Calculated properties

[HSE06-D3(BJ) on r²SCAN+rVV10 geometries] bilayer of GaSe-type Ga2SSe (Se-Ga-Ga-S from the bottom) on GaSe midway between AbbA BaaB and AbbA CbbC stacking, site letters run upward, cations lowercase and anions uppercase, layers constrained to equal in-plane lattice constants (remark: not checked against measurements; sensitive to the layer spacing, which this method didn't relax): E_rel vs. AbbA BaaB stacking = 18.33 meV per unit cell
[DFT (r2SCAN)] non-crystalline In-Zn oxide of metal composition In:Zn = 1:5, O atom (bonded to 4 Zn; 3.07 Å from the defect) at interstitial H (charge -1; as a hydroxyl; nearest metals Zn at 2.4 Å, Zn at 2.4 Å, Zn at 2.4 Å, Zn at 2.6 Å and Zn at 2.7 Å) (remark: not checked against measurements; a learned potential made the glass; metals trap two of the electrons, and in HSE06 such forms are almost never as stable as charge +1; includes a lasting rearrangement of the glass; without the cell's charged background, about 0.2 eV higher per unit of positive charge; with the core hole its sign may differ): initial-state O 1s core-level binding energy shift relative to the O average in the defect-free film = 0.59 eV, change in the atom's initial-state O 1s binding energy on introducing the defect = 0.26 eV
[ωB97M-V//ωB97X-D3(BJ)] gas-phase dissociative ionization e⁻ + SiMe3(SMe) → SiMe3 + SMe⁺ (rearranged) + 2 e⁻ (remark: not checked against measurements): thermochemical threshold at 0 K = 11.78 eV
[PBEsol on rescaled r²SCAN geometries] TiSi2 (space group Fddd), free-standing 1.24 nm thick (111) film, with a the shortest axis and c the longest, 20 atomic layers, both faces Si-terminated and cut 0.28 Å above the next Si layer, with 4.4 H atoms/nm² adsorbed in an ordered layer on the top face: density of states at the Fermi energy per conductor atom = 0.404 states/(eV atom)
[DFT (r2SCAN)] V_Si near the SiO2/4H-SiC(1-100) interface, at a depth of 1.9 Å in the 4H-SiC from interface 1, site bound to 4 C (remark: one site in one model; the same calculation in HSE06 missed its lab check): U_eff = E(q+1) + E(q−1) − 2E(q) at q = -2 = 0.63 eV, U_eff = E(q+1) + E(q−1) − 2E(q) at q = -3 = 0.60 eV
[r²SCAN+rVV10] t-Hf0.5Zr0.5O2 (101) slab in vacuum (P42/nmc, 6 cation layers), indices on the 3.6×3.6×5.2 Å cell, Hf/Zr in alternate planes, no passivation, 2 Ga_Hf and 1 V_O per 45 Å² supercell, dopants in the top cation layer (remark: not checked against measurements; the doped film is only metastable): mean doping-induced bond-vector change in cation layer 1 from the dopant-side face = 0.74 Å, mean doping-induced bond-vector change in cation layer 2 from the dopant-side face = 0.29 Å, mean doping-induced bond-vector change in cation layer 3 from the dopant-side face = 0.11 Å, mean doping-induced bond-vector change in cation layer 4 from the dopant-side face = 0.04 Å, mean doping-induced bond-vector change in cation layer 5 from the dopant-side face = 0.02 Å, mean doping-induced bond-vector change in cation layer 6 from the dopant-side face = 0.01 Å
[CCSD(T)//ωB97X-D3(BJ)] gas-phase ion-pair formation e⁻ + BF3(thf) → BF2(thf)⁺ + F⁻ + e⁻, thf: tetrahydrofuran (remark: not checked against measurements): thermochemical threshold at 0 K = 8.70 eV
[DFT-PBEsol] migration of boron in the plane of the coincidence interface between Cu(111) and the Ti-terminated (111) face of TiN, lattices matched 4:3 by surface cells, in-plane rotation 30°, TiN lattice strained to fit by -2.4% and -2.4% (remark: the same calculation in r2SCAN missed its lab check; an idealized interface): energy penalty for substitutional occupancy by B relative to its most stable state there = 0.29 eV, energy of B in the interstitial position above its ground-state configuration there = 0.00 eV
[HISS] monoclinic zirconium(IV) oxide (space group P2_1/c), Au_Zr center, spin state with total moment 1 μB for defect charge +2 and 0 μB for defect charge +1, metastable form of the defect at charge +1 (remark: such values missed their lab check): ΔE_rel at q = +2, initial geometry q = +1 = 1.27 eV, electron–phonon coupling strength (Huang–Rhys factor) in charge state +2, from the geometry of charge state +1 = 31, ħΩ (charge +2, +2/+1 configuration coordinate) = 36 meV, ΔE_rel at q = +1, initial geometry q = +2 = 1.35 eV, electron–phonon coupling strength (Huang–Rhys factor) in charge state +1, from the geometry of charge state +2 = 31, ħΩ (charge +1, +2/+1 configuration coordinate) = 39 meV
[r²SCAN+rVV10] m-Hf0.5Zr0.5O2 (-111) slab in vacuum (P21/c, 6 cation layers), Hf and Zr in alternate planes, with 2 H2O taken up on each face, doped with 1 La for Hf and 1 interstitial H per 44 Å² cell, dopants in the middle layers (remark: not checked against measurements): dopant solution energy (H2O and hexagonal La2O3 consumed, monoclinic HfO2 formed) = 0.775 eV per La
[DFT (r2SCAN)] nickel monoaluminide (space group Pm-3m), (001)[100] shear loading, all other σij = 0 (remark: past the first instability in r2SCAN): min. Ni-Ni distance at max. stress (neighbors defined at zero strain) = 2.71 Å, maximum Ni-Ni distance at maximum stress among pairs that are neighbors at zero strain = 3.28 Å, min. Al-Al distance at max. stress (neighbors defined at zero strain) = 2.71 Å, maximum Al-Al distance at maximum stress among pairs that are neighbors at zero strain = 3.28 Å, min. Ni-Al distance at max. stress (neighbors defined at zero strain) = 2.37 Å, max. Ni-Al interatomic distance at max. stress (zero-strain neighbor list) = 2.71 Å
[DFT-PBEsol] Ti:Hf0.25Zr0.75O2 in the antipolar Pbca phase, 6.25 cation% Ti, fully relaxed Zr23Hf7Ti2O64 supercell, one special quasi-random structure (remark: not checked against measurements): theoretical bandgap (counting any defect levels) = 3.0 eV
[HISS + transition-state theory with r²SCAN prefactors] interstitial H in amorphous In-Si oxide (In:Si = 5:1) (remark: a learned potential made the glass; the activation energy is too high, to judge by measurements on In-Ga-Zn oxides): standard deviation over samples of the activation energy of the defect's diffusivity at charge +1, 100 to 400 °C = 0.16 eV
[r²SCAN+rVV10//rev-vdW-DF2] surface reaction SiCl3CH3_ads → CH3_ads + SiCl3_ads at the Co/Si-terminated (110) surface of CoSi2 (remark: the same calculation in rev-vdW-DF2 missed its lab check; a lower path, on which other bonds change too, may exist): activation energy from the adsorbed reactant = 1.69 eV, transition-state energy referenced to the vapour-phase reactant = 1.16 eV
[r²SCAN+rVV10] O dangling bond (backed by one Si) with added H near the interface of amorphous SiO2 on monolayer MoS2, within non-crystalline SiO2, 0.8 Å from interface no. 2 (remark: one site in one model; this method missed its lab check): O–H bond length in charge state 0 = 0.966 Å, oxygen–hydrogen harmonic stretching wavenumber, charge state 0 = 3681 cm-1, anharmonic O-H stretch wavenumber, charge state 0 = 3450 cm-1, harmonic ω(O-D) at charge state 0 = 2680 cm-1, anharmonic O-D stretching frequency, charge state 0 = 2557 cm-1
[r²SCAN + T-matrix] β-carborundum, F_C center, defect charge of +3 (remark: not checked against measurements; the defect's scattering is probably a little low; a charged defect's resonance can depend on the cell's size; rough, as a distortion around the defect is nearly unstable): ν_res, lowest resonant scattering frequency of phonons, sharp or broad, from phase shifts = 3.8 THz
[HSE06 on r²SCAN geometries] non-crystalline In-Zn oxide of metal composition In:Zn = 1:1, O atom (bonded to 3 In and 1 Zn; 3.62 Å from the defect) at interstitial H (charge +1; as a hydroxyl; nearest metals In at 2.6 Å, In at 2.7 Å, In at 2.7 Å, In at 2.8 Å and In at 2.9 Å) (remark: such values missed their lab check; a learned potential made the glass; the sign means little, as η is near 1): nuclear quadrupole coupling constant C_Q of ¹⁷O = -2.50 MHz
[r²SCAN+rVV10] bare W(110), C atom (in CF; bonded to F, and to 4 W of the surface) of reacted CF3 (split into CF (on W) and 2 × F (on W)), coverage 0.88 per nm² (remark: other products may be lower): r(C-F) = 1.36 Å, shortest C–W bond length to the surface = 2.08 Å, longest C–W bond length to the surface = 2.49 Å, vertical distance above the highest heavy atom of the adsorbate-free surface = 1.3 Å
[optB88-vdW//rev-vdW-DF2] reaction Ir(C2H4)2(Cp)* + H* → Ir(C2H4)2* + CpH* on Ir(100) (remark: this method puts whole depositions too far uphill; a bond is so stretched that an adsorbate may be little more than its pieces): ΔE of reaction with adsorbates at infinite separation = -3.39 eV
[rev-vdW-DF2] (0001)-oriented β-Si3N4 with 6.0 NH2 and 6.0 NH surface species per nm², band of the symmetric N-H stretch of hydrogen-bonded NH2 bonded to Hf and Si (one mode per cell) at the reacting site after the step N-HfCl3* + N2H4 → N-HfCl2(NHNH2)* + HCl (earlier: HfCl4 binds at N-H and loses Cl as HCl), in-plane cell area of 1.5 nm² (remark: such values missed their lab check in r2SCAN+rVV10; the product may have lower forms): ω_harm = 3221 cm-1
[DFT (r2SCAN)] B1 magnesium monoxide, Cd_Mg center, defect charge of 0 (remark: such values missed their lab check): O 1s binding-energy shift from the defect-free crystal in the initial-state approximation (average of 6 atoms 2.2 Å from the defect center) = 0.12 eV
[PBEsol on r²SCAN geometries] TiRu (space group Pm-3m), vacancy-assisted Ca migration, Ca substituting for Ru together with an Ru vacancy as the initial state, whose lowest-energy solute-vacancy complex places Ca on an Ti site (remark: not checked against measurements; a structure wasn't relaxed in its final electronic state; may not be converged with the cell's size; the host rearranges differently round the pair and the lone vacancy): binding energy of the solute–vacancy pair (positive values mean binding) = 0.22 eV
[HSE06 on r²SCAN geometries] Ga2O3 in the amorphous state, O atom (bonded to 3 Ga; 3.72 Å from the defect) at interstitial H (charge +1; as a hydroxyl; nearest metals Ga at 2.4 Å, Ga at 2.7 Å, Ga at 3.1 Å, Ga at 3.3 Å and Ga at 3.3 Å) (remark: such values missed their lab check; a learned potential made the glass): nuclear quadrupole coupling constant C_Q of ¹⁷O = 5.58 MHz
[r²SCAN+rVV10] amorphous SiCN:H dielectric whose H atomic fraction is 21% (represented by Si46N32C26H28), reaction Si-C + H2 → Si-H + H-C of one molecule with one Si-C bond, at one 1.9 Å bond picked for a low product, with the attacked Si bonded to 2 N and 2 C, and the leaving C to 3 Si at angles of 110° and 117° to the bond, with the molecule beside it, before it reacts (remark: the glass is a bond-switching model): Bader charge on the attacked Si atom = 2.87 e, Bader charge of the leaving carbon = -2.46 e, q_Bader(attacking H of the molecule) = 0.00 e, partial charge (Bader) on the transferred H = -0.03 e